DFT results

ordered In1.5Al0.5O3 (#148), ordered R3 structure with 12% unlike-atom pairs by RPBE (remark: doubtful: it includes the strain energy of another functional's geometry) → relative energy vs. the R3 ordering with 50% heteroatomic pairs 17.76 meV/atom